r²SCAN shifted to the HSE06 gap predicts that Sc2Se3 (P-1) has a calculated onset energy in excess of the band gap Eg of 0.73 eV, a threshold energy for direct absorption of 10 per micrometer of 2.59 eV, an absorption coefficient at 589 nm from direct transitions of 0.00 per μm and a limiting efficiency of a 0.5-micrometre-thick solar cell based on the direct absorption spectrum of 9.7 %.